Calculated properties

S diffusion in bulk fcc Au by RPBE (remark: the same calculation in r2SCAN missed its lab check) -> migration energy of the S–vacancy pair on Au sites 0.40 eV, migration barrier of the S interstitial or interstitialcy 0.32 eV